Calculated properties

Compound	Method	Result
crystal of CuI grown at anion share 1 and a temperature of 350 °C, with zinc doping of 10^15.1 per cm³	VASP (PBEsol with hybrid band edges)	log₁₀ of the valence-band hole concentration in cm⁻³ 19.48; acceptor ionization energy 0.150 eV
crystal of GaAs grown at anion share 0.72 and a temperature of 900 °C, with zinc doping of 10^20.7 per cm³	VASP (PBEsol)	log₁₀ of the valence-band hole concentration in cm⁻³ 20.70; log₁₀ of the solubility C_sol in cm⁻³ 20.86; thermodynamic supersaturation -0.120 eV